DFT results

Task: estimate the GGA-PBE result for a sheet of InGaS2 (-2% biaxial strain in its plane).
Answer: mean distance to the closest neighbouring atom 2.443 angstrom, z_max − z_min of the atomic positions 5.022 angstrom, minimum first-shell coordination distance d_min of S 2.389 angstrom and longest S bond length in the first coordination shell 2.498 angstrom